Formula, Symmetry, System, Method, Result
tantalum tungsten carbide (TaWC₂), C2/m, +4.5% [001]/[010] shear strain, r²SCAN, average DOS within approximately ±0.4 eV of the Fermi level 0.370 states/eV per atom; energy relative to the unstrained structure 8.466 meV atom⁻¹; shearing stress (τ) 6.314 GPa
ordered Ge₀.₁₂₅Si₀.₈₇₅C, P3m1, -1.5% uniaxial deformation along [0001], GGA-PBE, lattice parameter a 3.118 Å; lattice constant c 20.09 Å; theoretical density 3.587 g/cc; average distance from each atom to its closest neighbor 1.885 Å; shortest bond length from C to its first coordination sphere 1.864 Å; maximum first-shell bond length around carbon 1.984 Å
ordered In₀.₄Ga₀.₄Al₀.₂Sb, C222, -, r²SCAN, computed band gap 0.4 eV
lead titanium oxide (PbTiO₃), Amm2, at the lattice parameters of PbZrO₃, GGA-PBEsol, computed band gap 2.4 eV